First-principles data

| Crystal | System | Method | Remark | ¹⁷O quadrupole coupling C_Q (eQV_zz/h) [MHz] | EFG asymmetry parameter η |
|---|---|---|---|---|---|
| reduced-density amorphous InGaZnO4 (ρ = 5.53 g cm⁻³) | O atom (bonded to 3 In; 3.24 Å from the defect) at an O vacancy holding one H (charge -1; as H on metal; the missing O was bonded to 1 In and 2 Zn; nearest metals Zn at 1.2 Å, In at 1.9 Å, Zn at 2.1 Å, Ga at 3.1 Å and Zn at 3.7 Å) | DFT (r2SCAN) | such values missed their lab check; a learned potential made the glass; metals trap two of the electrons, and in HSE06 such forms are almost never as stable as charge +1; includes a lasting rearrangement of the glass | 2.66 | 0.77 |